- Ge$_8$Te$_7$S (R3m): DFT-HSE06 calculated E$_{gap}$ 0.59 eV